Calculated properties

With r2SCAN, we obtain for orthorhombic RhY4Se3 (Cmmm, #65) (remark: metallic, and in good metals electrons carry most of the heat) a bulk over shear modulus of 1.90, a longitudinal sound speed of 4.53 km/s, a transverse sound speed of 2.52 km/s, a mean sound speed of 2.80 km/s, a Debye temperature of 288 K and a minimum lattice thermal conductivity of 0.63 W/(m K).
Calculations on orthorhombic Pd3Sc2Si2 (Pbam, #55) with r2SCAN (remark: metallic, and in good metals electrons carry most of the heat) yield a bulk over shear modulus of 1.91, a longitudinal sound speed of 6.04 km/s, a transverse sound speed of 3.36 km/s, a mean sound speed of 3.74 km/s, a Debye temperature of 441 K and a minimum lattice thermal conductivity of 1.1 W/(m K).
With r2SCAN, we obtain for orthorhombic Mo3Al2O12 a distance to the next valence band of 0.00 eV.
With r2SCAN, we obtain for langasite-type NbGa3Sr3Si2O14 a gap slope with pressure of 25.9 meV/GPa, a calculated gap slope with log volume of -2.67 eV, a calculated least direct gap slope with log volume of -2.15 eV and a hydrostatic bulk modulus of 103 GPa.
With r2SCAN, we obtain for monoclinic Sm2C3N6 (C2/m, #12) a mean electron mass of 0.81 electron masses.
Calculations on orthorhombic TcPaSiH2 (Cmcm, #63) with r2SCAN yield a resistivity times mean free path along worst axis of 34.1 ×10⁻¹⁶ Ω m².
Calculations on orthorhombic Pt5Mg6 (Cmmm, #65) with r2SCAN yield a mean Bader basin volume (Mg) of 5.6 Å³ and a mean Bader basin volume (Pt) of 30.0 Å³.
With r2SCAN, we obtain for tetragonal In6NiY (P4/mmm, #123) a permittivity at 633 nm (ε1) of -3.4 and a permittivity at 633 nm (ε2) of 35.